| Compound | Space group | Theory | Average K-site bond length (3 nearest neighbors) [Å] |
|---|---|---|---|
| KInAs | C2/m | PBEsol | 3.285 |